Crystal	Space group	Functional	Result
tetragonal Cs2WBr2F4	I4/mmm, #139	HSE06	sizes of the largest moments within atomic spheres (W) 0.88 μB
tetragonal Ni12Ge3Sb	P4/mmm, #123	r2SCAN	reflectance (450 nm) 56 %; reflectance (550 nm) 66 %; reflectance (633 nm) 70 %; reflectance (650 nm) 71 %
hexagonal LaPdPtGa	P-6m2, #187	r2SCAN	reflectance (450 nm) 41 %; reflectance (550 nm) 40 %; reflectance (633 nm) 50 %; reflectance (650 nm) 54 %
orthorhombic YCoAl4	Cmcm, #63	r2SCAN	mean Bader basin volume (Y) 15.7 Å³; mean Bader basin volume (Co) 28.6 Å³; mean Bader basin volume (Al) 14.4 Å³
Co4IrS8	C2/m	r2SCAN	nearest neighbours (Co–S) 2.19 Å; nearest neighbours (Ir–S) 2.38 Å
orthorhombic Na3POSe3	Cmc21, #36	r2SCAN	hole mass (along b) 1.7 m_e; hole mass (along a) 3.0 m_e; hole mass (along c) 11 m_e
orthorhombic NbMoNi6	Pmm2, #25	r2SCAN	mean interband ε2 from 800 to 2500 nm 41
rhombohedral La2PtAl6Ge4	R-3m, #166	r2SCAN	plasma frequency 3.51 eV; rms Fermi velocity 6.64 ×10⁵ m/s; resistivity times mean free path 27.7 ×10⁻¹⁶ Ω m²; lowest plasma frequency 1.96 eV; highest plasma frequency 4.07 eV; resistivity times mean free path along best axis 21.0 ×10⁻¹⁶ Ω m²
cubic NiCuP	F-43m, #216	r2SCAN	absorption of a small sphere in water (400 to 700 nm) 29 μm²/μm³; absorption of a small sphere in water (700 to 1350 nm) 5.2 μm²/μm³
trigonal Rh3Si2	P-3m1, #164	r2SCAN	permittivity at 633 nm (ε1) 1.2; permittivity at 633 nm (ε2) 19
AgAlS2	R-3m	r2SCAN	hole mass (in the ab plane) 0.65 m_e; hole mass (along c) 1.1 m_e
cubic CoNi7	Fm-3m, #225	r2SCAN	absorption of a small sphere in water (400 to 700 nm) 12 μm²/μm³; absorption of a small sphere in water (700 to 1350 nm) 3.8 μm²/μm³